DFT results

When the (100) facet of Al1 B2 N2 P1 (Imm2) (6.7 Å film) is calculated with DFT (PBEsol), the electron affinity is 4.15 eV.